Q: What does DFT-PBEsol give for the (100) surface of AlPb (C2/m) (15.8 Å film)?
A: The surface energy is 0.54 J/m2.

Task: estimate the PET-OMat-S (machine-learned potential) result for a (010)-oriented Co1 Cu1 Ni1 surface (Imm2) (3.5 Å thick).
Answer: surface energy 2.10 J/m2

Q: What does SevenNet-l3i5 (machine-learned potential) give for a (100)-oriented Ni1 Si2 Ti1 surface (Pmn21) (7.6 Å thick)?
A: The surface energy is 1.29 J/m2.

Q: What does DFT-PBE give for a (110)-oriented α-tin(II) sulfide surface (5.7 Å thick)?
A: The surface energy is 0.37 J/m2.